Simulation summary

DSH run on Mg2SO [Cmmm] finished: calculated E_g = 4.52 eV
r2SCAN meta-GGA run on AgCu7 [P4/mmm] finished: electronic density of states near the Fermi level (within about 0.2 eV) = 0.286 states/eV per atom